Computed values

Q: What does DFT (r2SCAN) give for Ba6PtRu2O12Cl2 in P-3m1?
A: The magnetic moment is 0.00 μB per atom.

Q: What does DFT (r2SCAN) give for CaCoNi in Imma, #74?
A: The magnetic moment is 0.58 μB per atom.

Q: What does r²SCAN+U+rVV10 give for Br$_{4}$Cs$_{2}$F$_{2}$V in C2/m, #12?
A: The magnetic moment is 0.00 μB per atom.

Q: What does DFT (r2SCAN) give for Cs2Cu3ScF12 in C2/m?
A: The magnetic moment is 0.11 μB per atom.

Q: What does DFT (r2SCAN) give for LiBaPuS3 in Cmcm?
A: The magnetic moment is 0.00 μB per atom.

Task: estimate the DFT (r2SCAN) result for La6Ge2Bi in Immm.
Answer: magnetic moment 0.32 μB per atom

Task: estimate the r²SCAN+U+rVV10 result for Cl$_{6}$FePd in C2/c, #15.
Answer: magnetic moment 0.00 μB per atom

Q: What does DFT (r2SCAN) give for CoFS in P2/m, #10?
A: The magnetic moment is 0.00 μB per atom.

Task: estimate the DFT (r2SCAN) result for Al$_{3}$PdTi$_{6}$ in P2$_{1}$/m, #11.
Answer: magnetic moment 0.00 μB per atom

Task: estimate the DFT (r2SCAN) result for Ga$_{3}$La$_{3}$Si in Imm2, #44.
Answer: magnetic moment 0.15 μB per atom

Task: estimate the r²SCAN+U+rVV10 result for Cl$_{6}$CrIn$_{2}$K in P2$_{1}$/c, #14.
Answer: magnetic moment 0.30 μB per atom

Q: What does r²SCAN+rVV10 give for Fe$_{2}$NiTe$_{2}$ in Ibam, #72?
A: The magnetic moment is 0.00 μB per atom.

Task: estimate the DFT (r2SCAN) result for MnMoVW in F$\bar{4}$3m, #216.
Answer: magnetic moment 0.13 μB per atom

Task: estimate the r²SCAN+U result for B$_{2}$CdCu$_{2}$O$_{6}$ in P2$_{1}$/c, #14.
Answer: magnetic moment 0.00 μB per atom

Q: What does DFT (r2SCAN) give for As$_{8}$Fe$_{3}$Pd in P2/m, #10?
A: The magnetic moment is 0.01 μB per atom.

Q: What does DFT (r2SCAN) give for Zr2TiAu in P42/mmc?
A: The magnetic moment is 0.00 μB per atom.

Task: estimate the r²SCAN+rVV10 result for C28H14I2N4S12 in P-1.
Answer: magnetic moment 0.02 μB per atom

Task: estimate the r²SCAN+rVV10 result for RbNaTcBr6 in P-31c.
Answer: magnetic moment 0.00 μB per atom

Task: estimate the DFT (r2SCAN) result for O$_{6}$PdTeTi in P$\bar{3}$1c, #163.
Answer: magnetic moment 0.00 μB per atom

Q: What does DFT (r2SCAN) give for AgCaF$_{6}$Gd in P$\bar{6}$, #174?
A: The magnetic moment is 0.00 μB per atom.

Task: estimate the r²SCAN+U result for Ag$_{3}$As$_{2}$FeO$_{8}$ in C2/m, #12.
Answer: magnetic moment 0.00 μB per atom

Task: estimate the DFT (r2SCAN) result for EuU4N5 in R-3m.
Answer: magnetic moment 0.00 μB per atom

Q: What does r²SCAN+U give for CoF$_{8}$Na$_{2}$Ni in Cmmm, #65?
A: The magnetic moment is 0.00 μB per atom.

Task: estimate the r²SCAN+U result for Ca2MoO4F in C2/m.
Answer: magnetic moment 0.00 μB per atom